## Sc4SnSbN2 in P-6m2, No. 187
r2SCAN results
daylight transmission at 10 nm thickness: 32 %

## Sr2IrBiN in P4/mmm, No. 123
r2SCAN+rVV10 results
daylight transmission at 10 nm thickness: 46 %